| formula | case | functional | remark | result |
|---|---|---|---|---|
| a bilayer of SnSSe (Se-Sn-S from the bottom) on SnSe2 sliding from AbC AbC to AbC BcA stacking | sites lettered from the bottom, anions in capitals, strained to a common lattice | r²SCAN+rVV10 | not checked against measurements | unit-cell parameter 3.774 Å; biaxial strain Δa/a0 of the SnSe₂ sheet -1.08 %; biaxial mismatch strain in the SnSSe (Se-Sn-S from the bottom) layer 1.02 %; absolute electrostatic potential step across an isolated SnSSe layer on this lattice 0.300 V; shift in the vacuum electrostatic potential step, Δ(V_above − V_below) -0.6 mV; switchable P_2D (half the absolute change in vertical dipole per area) 0.002 pC/m |
| an α-In2Se3-type monolayer of Al2SeTe2 (Te-Al-Se-Al-Te from the bottom) | relaxed from a polar start, fourfold metal below and sixfold above | r²SCAN | not checked against measurements | unit-cell parameter 4.028 Å; thickness d (outermost atomic plane to outermost atomic plane) 6.49 Å; central-anion displacement above the metal mid-height 0.393 Å; out-of-plane dipole moment per unit area P_2D (positive upward) -13.28 pC/m; out-of-plane electrostatic potential difference Δφ, vacuum above minus below -1.500 V |
| a bilayer of HfSSe (S-Hf-Se from the bottom) on HfSe2 sliding from AbC AcB to AbC BaC stacking | sites lettered from the bottom, anions in capitals, strained to a common lattice | rev-vdW-DF2 | not checked against measurements | unit-cell parameter 3.703 Å; shift in the vacuum electrostatic potential step, Δ(V_above − V_below) -95.5 mV; switchable P_2D (half the absolute change in vertical dipole per area) 0.423 pC/m |
| a 3-layer stack of α-In2Se3-type Ga2Se3 (fourfold side down) in AbBcA BcCaB CaAbC stacking | sites lettered from the bottom, anions in capitals | rev-vdW-DF2 | not checked against measurements | fixed lattice constant (a = a_monolayer) 3.808 Å |